Within r²SCAN ΔSCF on r²SCAN+rVV10 geometries, a Cl atom (bonded to Mo) of intact adsorbed MoO2Cl2 on bare diamond(100), with symmetric dimers (2×1) (coverage 0.99 per nm²) (remark: its lab check passed, but had no case like this; partly dissociated, with a bond stretched by over 18%) is found to have a binding energy E$_{b}$ of the chlorine 2p3/2 level with respect to the vacuum level of the surface without adsorbates (calibrated to one measured line) of 203.53 eV.

cyclo[CH$_{2}$CH$_{2}$CH$_{2}$CHCHCH]* → chd* + H* on Rh(100) (chd: 1,3-cyclohexadiene) was studied in harmonic transition-state theory on optB88-vdW//rev-vdW-DF2 (remark: the same calculation in rev-vdW-DF2 missed its lab check on barriers), where its log10 of the forward rate constant in s⁻¹ at 200 °C equals 9.7, its log10 of the forward rate constant in s⁻¹ at 300 °C equals 10.2, its log10 of the forward rate constant in s⁻¹ at 400 °C equals 10.6 and its log10(k$_{rev}$/s⁻¹) at 300 °C, per site at unit coverages equals 6.5.